DFT results

DD-r2SCAN predicts that the Te–Se complex (Te_Si–Se_Si) in silicon (overall spin moment 1 μB when the defect charge is +1, 0 μB when it is 0) (remark: depends on the cell's size) has an ε(+1/0) − Ev of 1.00 eV and an Ec − ε(+1/0) of 0.14 eV. HSE06 (relaxed in HSE06) gives a single H trapped at an O vacancy in amorphous In–Sn–O with an In:Sn cation ratio of 5:1 (averaged over sites, EF = CBM, ½O₂ and ½H₂ references) (remark: a learned potential made the glass; not checked against measurements) a formation energy at charge +1 of 2.48 eV. DD-PBE0 on r2SCAN geometries gives an added Cr atom in a-Si₃N₄ (charge state +1, EF at midgap, averaged over the lowest-energy site of each cell) (remark: not checked against measurements; a learned potential made the glass; the guest binds to a flaw of the glass in some cells; the glass settled further in some cells) an E_sol vs. isolated Cr atom of -2.19 eV. r2SCAN gives Be_Ru substitutional defect in amorphous Ru₇₀Ta₃₀ (sample mean, one value per site) (remark: not checked against measurements; a learned potential made the glass; some hops differ from the host atom's; sites were chosen for an easy hop of the host's atom) an E_bind to an adjacent Ru vacancy (> 0 for attraction) of -0.02 eV.